Computed values

* GeSi₃ (P4̄m2, no. 115): PBEsol calculated lowest direct band-gap energy E_dir 0.518 eV
* cristobalite-like boron phosphate: PBE calculated lowest direct band-gap energy E_dir 7.383 eV